Q: What does PBEsol give for Pd₂AuCu₂ (No. 12)?
A: The incompressibility is 183 GPa.